HfTa (Cmmm) was studied in GGA-PBE, where its V/N equals 20.0 Å3/atom.